Simulation summary

| Formula | Symmetry | Case | Method | Remark | Formation enthalpy [eV] |
|---|---|---|---|---|---|
| CrFe2Mn5 | I4/mmm | neutral point defect Fe_Mn (next to 4 Fe and 8 Mn), 32-atom supercell, elemental reference states | DFT-r2SCAN | doubtful: the cell may not be fully relaxed | -0.35 |